{"compound": "splitting of chemisorbed HCHO into adsorbed CH2 and an oxygen adatom on Si-terminated Mo5Si3(110)", "method": "harmonic transition-state theory on rev-vdW-DF2", "remark": "this method missed its lab check on barriers", "lg(k_fwd/s⁻¹) at 200 °C": 3.0, "lg(k_fwd/s⁻¹) at 300 °C": 4.8, "lg(k_fwd/s⁻¹) at 400 °C": 6.2, "log10 of the backward rate constant in site⁻¹ s⁻¹ at 300 °C and unit coverages": -4.7, "log10 of the reaction probability per gas-surface collision at 300 °C": 0.0}
{"compound": "the gas-phase reaction SiH3N(C(CH3)(NCH3))(CH3) → HMe-amd + SiH2", "system": "HMe-amd: N,N'-dimethylacetamidine", "method": "transition-state theory on r2SCAN-D4//PBE0-D3(BJ) with Lindemann falloff", "remark": "the same calculation in ωB97M-V missed its lab check on main-group rates; the saddle lies below the separated products", "log10 of an upper bound on the rate constant in s⁻¹ at 300 °C, in 100 Pa of N2": -8.1}